Simulation summary

| formula | space group | functional | result |
|---|---|---|---|
| Br8 Mn1 Pb1 Sr2 | No. 10 | r²SCAN+U+rVV10 | volume 33.9 Å³/atom |
| Ba1 Pd2 Sn1 | No. 59 | r²SCAN | absorption of a small sphere in water (400 to 700 nm) 31 μm²/μm³; absorption of a small sphere in water (700 to 1350 nm) 4.9 μm²/μm³ |